Computed values

| compound | space group | system | functional | remark | result |
|---|---|---|---|---|---|
| boron nitride | F-43m | N self-interstitial, charge 0, spin 1/2, about D2 symmetry, nucleus: B with 4 N at 1.56 to 1.59 Å, 2.84 Å from the atom with the most spin, mean of 4 alike | r²SCAN on HSE06 geometries | in a test radical the isotropic part was over 25% off the all-electron value | ¹¹B isotropic HFCC 0.52 MHz; dipolar hyperfine coupling T of ¹¹B (A∥ = a_iso + 2T) 0.82 MHz |
| non-crystalline InGaZnO₄ formed by cooling at 270 kelvin per picosecond | - | In atom (with a share of the trapped electrons; neighbours O at 2.20, 2.23 and 2.25 Å; nearest metal Zn at 2.69 Å; 4.03 Å from the defect) at interstitial H (charge -1; as a hydroxyl; nearest metals Zn at 2.5 Å, Ga at 2.8 Å, In at 2.9 Å, Zn at 3.0 Å and Ga at 3.1 Å) | LAK on r²SCAN geometries | such values missed their lab check, which had only other elements; a learned potential made the glass; metals trap two of the electrons, and in HSE06 such forms are almost never as stable as charge +1; includes a lasting rearrangement of the glass | nuclear quadrupole interaction constant C_Q(¹¹⁵In) -398 MHz; η (EFG) 0.26 |